r²SCAN, against HSE06's band edges run on cadmium beryllium selenide (CdBe2Se3) [Fdd2, No. 43], P interstitial finished: E_C − E_D = 1.84 eV, acceptor energy level E_A measured from the top of the valence band = 1.50 eV, depth of the defect's deepest level from the nearer band edge = 1.50 eV
a hydrogen-like model (on r²SCAN's band mass) run on CuHg2AlS4 [I-4], interstitial Li (remark: a hydrogen-like estimate) finished: E_C − E_D = 0.01 eV, depth of the defect's deepest level from the nearer band edge = 0.01 eV
r²SCAN, against HSE06's band edges run on Lu2Mo4O15 [P21/c], interstitial As finished: E_C − E_D = 0.93 eV, acceptor energy level E_A measured from the top of the valence band = 4.03 eV, depth of the defect's deepest level from the nearer band edge = 2.21 eV
a hydrogen-like model (on r²SCAN+rVV10's band mass) run on BiSb7Te12 [C2/m, No. 12], Mg interstitial (remark: a hydrogen-like estimate) finished: E_C − E_D = 0.00 eV, depth of the defect's deepest level from the nearer band edge = 0.00 eV